Simulation summary

Calculations on Cd3 Hg4 Mg1 Se8 (C2) with hybrid DFT (HSE06) (remark: doubtful: it includes the strain energy of another functional's geometry) yield an energy of mixing ΔE_mix (reference states: MgHgSe2 and CdHgSe2, both in space group C2/c) of 0.386 meV/atom.
Calculations on MgCdHg2Se4 (P-1) with DFT (r2SCAN) (remark: doubtful: it includes the strain energy of another functional's geometry) yield an energy of mixing ΔE_mix (reference states: MgHgSe2 and CdHgSe2, both in space group C2/c) of 1.525 meV/atom.